CoSbS (P2$_{1}$3), -2.4% biaxial strain in (001), no Poisson relaxation / MACE-MPA-0+D3(BJ) (machine-learned potential) (remark: without LO-TO splitting) / highest zone-center phonon: 370 cm⁻¹